{"compound": "Fr6H2Br3Cl", "space_group": "Cm", "method": "HSE06 hybrid DFT", "mixing energy relative to Fr3HCl2 and Fr3HBr2 in the P-3m1 structure [meV atom⁻¹]": 1.223}